Computed values

We ran r2SCAN+rVV10 on scandium-doped tetragonal Hf0.5Zr0.5O2 (space group P42/nmc) with Sc on 6.25% of its cation sites and compensating vacancies on 1.56% of its O sites (clamped to the polar phase's (001) plane at 0% biaxial strain, in its own lowest orientation, one quasi-random Hf15Zr15Sc2O63 cell) and found that its mean Bader charge of Sc is 2.13 e, its mean Bader charge of Hf is 2.73 e, its mean Bader charge of Zr is 2.69 e and its mean Bader charge of O is -1.36 e.

When antipolar orthorhombic (Pbca) HfO2 co-doped with 3.12 cat.% Sc and 3.12 cat.% Ta (stress-free, one quasi-random Hf30ScTaO64 cell) is calculated with r2SCAN+rVV10, the mean Bader charge of Sc is 2.14 e, the mean Bader charge of Hf is 2.73 e, the mean Bader charge of Ta is 3.04 e and the mean Bader charge of O is -1.36 e.

When antipolar orthorhombic (Pbca) ZrO2 with Sc on 6.25% of the cation sites and compensating vacancies on 1.56% of the O sites (clamped to the polar phase's (001) plane at +3% biaxial strain, in its own lowest orientation, one quasi-random Zr30Sc2O63 cell) is calculated with r2SCAN+rVV10, the mean Bader charge of Sc is 2.12 e, the mean Bader charge of Zr is 2.69 e and the mean Bader charge of O is -1.35 e.

We ran r2SCAN+rVV10 on the nonpolar orthorhombic Pbcn polymorph of ZrO2 in which Sc occupies 6.25% of the metal positions and F occupies 3.12% of the anion positions (stress-free, one quasi-random Zr30Sc2O62F2 cell) and found that its mean Bader charge of Sc is 2.15 e, its mean Bader charge of Zr is 2.70 e, its mean Bader charge of O is -1.35 e and its mean Bader charge of F is -0.82 e.

When P21/c Hf0.5Zr0.5O2 with 12.5% of the cations replaced by Sc and 12.5% by Ta (stress-free, one quasi-random Hf12Zr12Sc4Ta4O64 cell) is calculated with r2SCAN+rVV10, the mean Bader charge of Sc is 2.12 e, the mean Bader charge of Hf is 2.72 e, the mean Bader charge of Zr is 2.68 e, the mean Bader charge of Ta is 3.04 e and the mean Bader charge of O is -1.33 e.

When monoclinic P21/c Hf0.75Zr0.25O2 with 6.25% cation-site Sc doping and 1.56% of O sites vacant for charge compensation (stress-free, one quasi-random Hf23Zr7Sc2O63 cell) is calculated with r2SCAN+rVV10, the mean Bader charge of Sc is 2.11 e, the mean Bader charge of Hf is 2.72 e, the mean Bader charge of Zr is 2.68 e and the mean Bader charge of O is -1.36 e.

When P21/c Hf0.5Zr0.5O2 with 12.5% of the cations replaced by Sc and 12.5% by Nb (stress-free, one quasi-random Hf12Zr12Sc4Nb4O64 cell) is calculated with r2SCAN+rVV10, the mean Bader charge of Sc is 2.12 e, the mean Bader charge of Hf is 2.72 e, the mean Bader charge of Zr is 2.68 e, the mean Bader charge of Nb is 2.88 e and the mean Bader charge of O is -1.33 e.

When P21/c ZrO2 with 12.5% of the cations replaced by Sc and 12.5% by Ta (stress-free, one quasi-random Zr24Sc4Ta4O64 cell) is calculated with r2SCAN+rVV10, the mean Bader charge of Sc is 2.12 e, the mean Bader charge of Zr is 2.68 e, the mean Bader charge of Ta is 3.03 e and the mean Bader charge of O is -1.33 e.

When polar orthorhombic (Pca21) HfO2 with Sc on 6.25% of the cation sites and compensating vacancies on 1.56% of the O sites ((001) film at 0% biaxial strain, one quasi-random Hf30Sc2O63 cell) is calculated with r2SCAN+rVV10, the mean Bader charge of Sc is 2.12 e, the mean Bader charge of Hf is 2.73 e and the mean Bader charge of O is -1.37 e.

When non-polar orthorhombic (Pbcn) HfO2 with Sc on 6.25% of the cation sites and Nb on 6.25% of the cation sites (stress-free, one quasi-random Hf28Sc2Nb2O64 cell) is calculated with r2SCAN+rVV10, the mean Bader charge of Sc is 2.15 e, the mean Bader charge of Hf is 2.74 e, the mean Bader charge of Nb is 2.90 e and the mean Bader charge of O is -1.36 e.

When polar orthorhombic (Pca21) ZrO2 with Sc on 6.25% of the cation sites, compensating vacancies on 1.56% of the O sites and uncompensated vacancies on 1.56% of the O sites (stress-free, one quasi-random Zr30Sc2O62 cell) is calculated with r2SCAN+rVV10, the mean Bader charge of Sc is 2.11 e, the mean Bader charge of Zr is 2.65 e and the mean Bader charge of O is -1.35 e.

When antipolar orthorhombic (Pbca) HfO2 doped with 18.8 cat.% Sc, charge-compensated by oxygen vacancies on 4.69% of the O sites (stress-free, one quasi-random Hf26Sc6O61 cell) is calculated with r2SCAN+rVV10, the mean Bader charge of Sc is 2.12 e, the mean Bader charge of Hf is 2.72 e and the mean Bader charge of O is -1.37 e.